Calculations on the (110) facet of cubic titanium trialuminide (outermost layer half a plane of TiAl, subsurface 2 Al) with DFT-r2SCAN yield a half the trace of the surface stress tensor (tensile positive) of 2.4 N/m.
With DFT-r2SCAN, we obtain for the (001) facet of orthorhombic dinickel silicide (outermost layer Ni, subsurface Si) a half the trace of the surface stress tensor (tensile positive) of 2.3 N/m.
With DFT-r2SCAN, we obtain for the (010) facet of double perovskite IrMgLa2O6 (outermost layer 2 O, subsurface La) a half the trace of the surface stress tensor (tensile positive) of 1.6 N/m.
With DFT-r2SCAN, we obtain for the (11-20) facet of rhombohedral MoY6O12 (R-3, rhombohedral) (outermost layer Y, subsurface O) a half the trace of the surface stress tensor (tensile positive) of 0.7 N/m.